Calculated properties

At the HSE06 level, a tellurium–vacancy defect pair (Te_P–V_Ga) in zincblende GaP in F-43m, cubic (defect charge +1, electron spin 3/2, point symmetry close to C_3v) (remark: the ground state is unsure) shows a net spin on all the Ga atoms of 0.25 electrons, a net spin on all the P atoms of 2.59 electrons and a net spin on all the Te atoms of 0.15 electrons.

At the HSE06 level, an aluminum–copper defect pair (Al_Zn–Cu_Zn) in zincite (ZnO) (charge +1, spin 1/2, about Cs symmetry, nucleus: O with 1 Cu at 1.93 Å and 3 Zn at 1.97 to 1.99 Å, 1.93 Å from the atom with the most spin, mean of 2 alike) shows an isotropic ¹⁷O hyperfine coupling a of -14.8 MHz, an axial ¹⁷O hyperfine coupling b (A∥ = a + 2b) of -9.63 MHz, a quadrupole coupling eQVzz/h of ¹⁷O of -0.86 MHz, a field-gradient asymmetry η of 0.15, a net spin on the atom (in its Voronoi cell) of 0.051 electrons and a net s spin on the atom (in its PAW sphere) of 0.002 electrons.

According to HSE06, molecular N2 at an interstitial site in a-In2O3 (remark: a learned potential made the glass; not checked against measurements; a lower hop is often missed; one hop doesn't show how mobile it is; the sites that gave a value needn't be typical) has a standard deviation over sites beside voids of the lowest single-hop barrier (charge 0, N2 moves to another place) of 0.55 eV.

At the r²SCAN level, an isolated 1.12 nm thick (10-10) slab of MoP in P-6m2, hexagonal (8 atomic planes, asymmetric terminations, P-terminated upper surface with an ordered array of 9.7 O adatoms per nm², 300 K, current parallel to [0001]) (remark: not checked against measurements) shows a ballistic conductance per width of 6.54 G₀/nm, a ballistic conductance per cross-sectional area of 0.452 ×10¹⁵ S/m², a ratio to the bulk's ballistic conductance per area of 0.615, a ratio to the bulk's conductivity (at the same constant relaxation time) of 0.326 and a ratio to the clean film's ballistic conductance (along the same crystal direction) of 0.811.

According to RPBE on r2SCAN geometries, a gold substitutional on iridium (Au_Ir) in IrSi in Pnma, orthorhombic (remark: not checked against measurements) has a solution energy (against bulk Au and bulk Ir) of 1.03 eV.

According to GGA-PBEsol, a 3-atom Bi cluster on the hydroxylated α-Al2O3(0001) surface (bridging OH density 15.3 nm⁻²) (best structure from the search, no reaction with the substrate) (remark: the same calculation in r2SCAN+rVV10 missed its lab check; the flat form isn't level) has a binding energy per atom against isolated adatoms (positive if bound) of 1.63 eV, an energy to detach one atom as an isolated adatom of 2.29 eV and a binding energy per atom against free atoms (positive if bound) of 2.08 eV.

According to RPBE//rev-vdW-DF2, SiH3Cl(ads) → SiH3(ads) + Cl(ads) on Si-terminated NbSi2(10-12), CH3O-precovered at 7.8 nm⁻² (supercell area of 1.53 nm²) (remark: the surface itself rearranges; the layer rearranges into a higher form than its reference, and a lower one may exist; the saddle has no imaginary mode on a rigid slab; the barrier may be too low, as DFT didn't follow the whole path) has a reverse activation barrier from the separately adsorbed products of 1.50 eV.

According to r2SCAN+rVV10, the (100) surface of Si0.5Ge0.5, reconstructed p(2×2) with buckled dimers and initially bare, after adsorbing 9.8 H per square nanometre (1.23 nm² supercell) (remark: a rebuilt layer, which a real surface needn't reach; one random arrangement of the alloy) has a number of broken back bonds in the cell of 4.

According to DD-r2SCAN, Al on Si's site next to Pt on Si's site in diamond cubic Si in Fd-3m (net spin 1 μB at charge 0 and 0 μB at charge -1) (remark: the spin is unsure; such values missed their lab check) has a vertical emission energy if radiative (electron capture at charge 0) of 0.34 eV, a vertical photoionization energy (electron release from charge -1) of 0.64 eV, a vertical emission energy if radiative (hole capture at charge -1) of 0.51 eV and a vertical photoionization energy (hole release from charge 0) of 0.81 eV.

At the RPBE//r2SCAN+rVV10 level, the reaction O-Ni(iPr-amd)* + N2H4 → O-Ni(NHNH2)* + HiPr-amd (co-reactant's ligand exchange; following O-H* + Ni(iPr-amd)2 → O-Ni(iPr-amd)* + HiPr-amd; the grafted Ni is bonded to one O and one OH of the surface; iPr-amd = N,N'-diisopropylacetamidinato) on α-cristobalite SiO2(101) with 4.9 single silanols per nm² (1.63 nm² cell) (remark: r2SCAN+rVV10 missed its lab check on barriers; a higher saddle may lie on the way; a spin crossing wasn't calculated; the path ends above the lowest product, and the step's own rise may be far lower; the reference surface isn't in its lowest form; the reference surface relaxed to a lower form; the surface rearranged as it relaxed) shows an overall barrier (largest rise from any state to a later one, desorption included) of 0.82 eV.

According to RPBE ΔSCF on r2SCAN+rVV10 geometries, a Cl atom (bonded to 3 Ag of the surface) of the adsorbed product of the step TiCl4 → TiCl3* + Cl* on adsorbate-free Ag(111) (at a coverage of 0.87/nm²) (remark: its lab check passed, but had no case like this; the product may have lower forms) has a core-level Cl 2p3/2 binding energy (from the Fermi level, calibrated to one measured line) of 197.69 eV.

According to HSE06, F on O's site next to Y on Zr's site in HfZrO4 in Pc (polar orthorhombic phase, Hf and Zr in alternate (001) planes, charge -1, spin 1/2, on the O site with 1 Hf and 2 Zr at a mean 2.11 Å, about C1 symmetry, nucleus: Hf with 7 O at 2.06 to 2.23 Å, 3.39 Å from the atom with the most spin) (remark: this charge is never the stable one) has a net spin on the atom (in its Voronoi cell) of 0.018 electrons, a net s spin on the atom (in its PAW sphere) of 0.001 electrons and a net d spin on the atom (in its PAW sphere) of 0.018 electrons.

At the r2SCAN on r2SCAN+rVV10 geometries level, a Cl atom (in Cl3W; bonded to W, and to Rh of the surface) of the adsorbed product of the step WCl4* → WCl3* + Cl* (earlier: WCl5 dissociates at its bond to Cl) on adsorbate-free Rh(111) (at a coverage of 1.01/nm²) (remark: the product may have lower forms) shows a Bader charge of Cl (ground state) of -0.48 e, a Bader charge of Cl (with the core hole, counting its charge) of -0.01 e and an adsorbate's gain of Bader electrons with the core hole (which overstates the charge transfer) of 0.78.

At the LAK on r2SCAN geometries level, an In atom (bonded to 5 O; 3.70 Å from the defect) at an O vacancy (charge +2; the missing O was bonded to 2 In and 2 Ga; nearest metals Ga at 2.3 Å, Ga at 2.3 Å, In at 2.4 Å, In at 2.4 Å and In at 3.6 Å) in a-InGaO (In:Ga = 2:1) (remark: such values missed their lab check, which had only other elements; a learned potential made the glass; the sign means little, as η is near 1) shows a quadrupole coupling C_Q of ¹¹⁵In of -268 MHz.

At the GGA-PBEsol level, Al diffusion along the coincidence interface of Ru(0001) with O-terminated α-quartz SiO2(0001) (commensurate 13:4 interface supercell, rotated 13.9°, SiO2 strained -0.9%/-0.9%) (remark: the same calculation in r2SCAN missed its lab check; an idealized interface; may depend on the cell's width) shows an activation energy including any defect formation (along [2-1-10]) of 1.95 eV, an activation energy including any defect formation (along [01-10]) of 1.95 eV, an activation energy in the easiest direction minus the bulk's of -3.09 eV and an activation energy in the easiest direction minus the bulk's, plus the segregation energy of -5.79 eV.

According to RPBE on r2SCAN geometries, Ag solute in Nb4N3 in I4/mmm, tetragonal (rich limits from the elemental reference phases or the onset of spontaneous vacancy formation, neglecting secondary compound phases) (remark: not checked against measurements) has an equilibrium activation energy of diffusion as an interstitial, from its most stable site (Nb-rich) of 5.66 eV and an equilibrium activation energy of diffusion as an interstitial, from its most stable site (N-rich) of 7.03 eV.

According to DD-r2SCAN, an iron substitutional on tin (Fe_Sn) in tetragonal rutile SnO2 (total magnetic moment 3 μB for q = +1 and 4 μB for q = 0) (remark: such values missed their lab check) has a relaxation energy (charge +1, from the geometry of charge 0) of 0.73 eV, a Huang Rhys factor (charge +1, from the geometry of charge 0) of 13, an effective phonon energy (charge +1, along the +1/0 configuration coordinate) of 45 meV, a relaxation energy (charge 0, from the geometry of charge +1) of 0.90 eV, a Huang Rhys factor (charge 0, from the geometry of charge +1) of 16 and an effective phonon energy (charge 0, along the +1/0 configuration coordinate) of 52 meV.

According to r²SCAN, Ar at the Mo(001)/TiN(001) coincidence interface (solute at an Mo site, 1.0 Å from the interface plane, 0.79 nm² of interface per solute atom, matching 8:9 surface unit cells, rotated 45°, TiN at -0.7% and -0.7% strain) (remark: not checked against measurements; an idealized interface, with no sites tried inside the TiN) has a segregation energy from a substitutional site in bulk Mo (negative if bound) of -4.03 eV.

At the PBEsol + non-self-consistent spin-orbit coupling on rescaled r2SCAN geometries level, a freestanding 0.98-nm-diameter nanowire oriented along the [0001] direction of Al3Ir in P63/mmc, hexagonal (wire stoichiometry Al28Ir10, 38 atoms in the 1D unit cell, temperature 300 K, axial current flow) (remark: not checked against measurements; partly reconstructed from the ideal cut; run without spin, though it may be magnetic) shows a ballistic conductance of 4.16 G₀, a ballistic conductance per cross-sectional area of 0.430 ×10¹⁵ S/m², a ratio to the bulk's ballistic conductance per area of 1.14 and a ratio to the bulk's conductivity (at the same constant relaxation time) of 0.627.

According to ωB97M-V//ωB97X-D3(BJ), the gas-phase protolysis MnCp2 + CH3SH → Mn(CH3S)Cp + CpH (remark: this method missed its lab check on transition metals' reaction enthalpies; a ground state's spin is unsure) has a reaction enthalpy at 298 K of 26.8 kJ/mol, a Gibbs energy of reaction at 100 °C and 1 bar of 18.3 kJ/mol, a Gibbs energy of reaction at 200 °C and 1 bar of 16.3 kJ/mol, a Gibbs energy of reaction at 300 °C and 1 bar of 14.5 kJ/mol and a Gibbs energy of reaction at 400 °C and 1 bar of 12.7 kJ/mol.

At the RPBE level, a molybdenum–vacancy defect pair (Mo_Pt–V_Pt) in fcc Pt (lowest-energy structure on the migration pathway) (remark: the same calculation in PBEsol missed its lab check) shows a lowest principal value of the elastic dipole (positive if it expands the crystal) of -11.4 eV, a middle principal value of the elastic dipole (positive if it expands the crystal) of -10.6 eV and a highest principal value of the elastic dipole (positive if it expands the crystal) of -10.6 eV.

At the LAK on r2SCAN geometries level, an O atom (bonded to 1 In and 3 Zn; 3.06 Å from the defect) at interstitial H (charge +1; as a hydroxyl; nearest metals Zn at 2.3 Å, Zn at 2.3 Å, Zn at 2.6 Å, In at 2.6 Å and In at 2.8 Å) in a-InZnO (In:Zn = 1:1) (remark: such values missed their lab check; a learned potential made the glass) shows a quadrupole coupling C_Q of ¹⁷O of 3.45 MHz.

At the r2SCAN with half a core hole level, an O atom (neighbours Ga at 1.94 Å (which has 4 O), Zn at 2.06 Å (4 O), In at 2.20 Å (5 O), In at 2.40 Å (5 O); 2.63 Å from the defect) at an O vacancy (charge +2; the missing O was bonded to 3 In; nearest metals In at 2.2 Å, In at 2.5 Å, In at 3.1 Å, Ga at 3.5 Å and In at 3.5 Å) in amorphous In-Ga-Zn oxide (In:Ga:Zn = 3:1:1) (remark: such values missed their lab check; a learned potential made the glass) shows a shift of the onset of the O K-edge absorption (relative to the same atom without the defect) of -0.51 eV and a shift of the centroid of the O K-edge absorption (relative to the same atom without the defect) of -0.26 eV.

According to r2SCAN+rVV10, La/V co-doped tetragonal Hf0.5Zr0.5O2 (P42/nmc) with 9.38% La and 9.38% V on the cation sites (stress-free, Hf13Zr13La3V3O64 SQS supercell, one configuration) (remark: the tetragonal cell is distorted, and is tetragonal only on average) has an effective coordination number of La of 7.7, a mean bond length of La of 2.425 Å, an effective coordination number of Hf of 6.4, a mean bond length of Hf of 2.129 Å, an effective coordination number of Zr of 6.4 and a mean bond length of Zr of 2.141 Å.